Calculated properties

With r2SCAN+rVV10, we obtain for MgHg3O4 (No. 5) a formation energy of -1.04 eV/atom. With r2SCAN, we obtain for WMn2AlC (No. 123) a volume of 12.9 Å³/atom. Calculations on Pr2B4O8ICl (P-1) with r2SCAN+rVV10 yield a shear modulus of 37 GPa and a Young's modulus of 97 GPa. With r2SCAN, we obtain for the (1 0 -2) surface of BaCoO2 (No. 5) a surface energy of 0.66 J/m2. With r2SCAN+U, we obtain for LiV3O4 (No. 91) a spin polarisation of a current along its best direction of 0.00 %, a largest altermagnetic splitting of 0.00 eV, a mean altermagnetic splitting of 0.000 eV and a lead of the best altermagnetic order over the best other of -6.1 meV per magnetic atom. Calculations on La2ScNiPt2C4 (No. 25) with PET-MAD, harmonic, on a structure that the potential relaxed and DFT didn't yield a lowest optical phonon at Γ (negative if imaginary) by a learned potential of -65 cm⁻¹, a highest phonon at Γ without the LO shift by a learned potential of 1521 cm⁻¹, a lowest phonon among the waves that double the cell (negative if imaginary) by a learned potential of -128 cm⁻¹, a most imaginary phonon (negative, or 0 if there is none) by a learned potential of -128 cm⁻¹ and a top of the phonon spectrum by a learned potential of 1521 cm⁻¹. With r2SCAN, we obtain for the (11-21) surface of NbN (No. 189) a surface energy of 2.72 J/m2. Calculations on Mg3BeO4 (No. 36) with HSE06 yield a volume of 8.8 Å³/atom. With r2SCAN+U, we obtain for MoO (No. 115) a shear modulus of 88 GPa and a Young's modulus of 224 GPa. Calculations on Bi2CrS4 (No. 6) with r2SCAN+rVV10 (remark: the magnetic order is undecided) yield a magnetic moment of 0.14 μB/atom. With r2SCAN+rVV10, we obtain for Cu2Mo2Te5 (No. 148) a magnetic moment of 0.00 μB/atom. With r2SCAN, we obtain for the (1 3 0) surface of CrB-type MnB a work function of 4.44 eV.